{"formula": "La2 O6 Sn1 Sr1", "sg": "R3, no. 146", "case": "R3 ordered phase, 71% dissimilar pairs", "xc": "HSE06", "remark": "doubtful: a label or description may not fit the structure that was computed", "theoretical Eg [eV]": 5.10}
{"formula": "wurtzite MgTe", "case": "under uniaxial strain of -4.5% in the [11-20] direction", "xc": "HSE06", "average lateral strain [%]": 1.405}
{"formula": "Ca1 F6 Tc1", "sg": "Fm-3m, no. 225", "xc": "WC", "remark": "doubtful: the average over energy may be far from the value at the Fermi level itself, and can even change the other way", "density of states within about 0.2 eV of the Fermi energy [states/eV per atom]": 1.876}
{"formula": "cubic Ti3Sb", "xc": "r²SCAN", "density of states within about 0.2 eV of the Fermi energy [states/eV per atom]": 1.585}
{"formula": "Ru7 V6", "sg": "R-3m, no. 166", "case": "under uniaxial strain of -1.5% in the [0001] direction", "xc": "PET-OMat-S (machine-learned potential)", "E_strained − E_unstrained [meV atom⁻¹]": 1.588, "tension-positive uniaxial stress [GPa]": -2.380}
{"formula": "Mo3 Nb2 Ti1", "sg": "Cmmm, no. 65", "case": "(010) in-plane biaxial strain of +0.75%", "xc": "PBEsol", "atomic volume [Å3/atom]": 16.0}
{"formula": "B6 Nb1 V1", "sg": "Cm, no. 8", "xc": "HSE06", "density of states within about 0.2 eV of the Fermi energy [states/eV per atom]": 0.109, "polycrystalline shear modulus in the Voigt-Reuss-Hill approximation [GPa]": 249.0, "modulus of elasticity (Hill average) [GPa]": 575.9, "ν_VRH": 0.157, "polycrystalline longitudinal elastic wave velocity vl [km s⁻¹]": 10.82, "transverse sound velocity vt of the polycrystalline aggregate [km s⁻¹]": 6.906}
{"formula": "Ir5 Ni4", "sg": "I4/mmm, no. 139", "xc": "r²SCAN", "density of states within about 0.2 eV of the Fermi energy [states/eV per atom]": 1.009, "spin polarization P close to the Fermi level [%]": 3.24, "largest atomic spin magnetic moment [Bohr magnetons]": 0.738}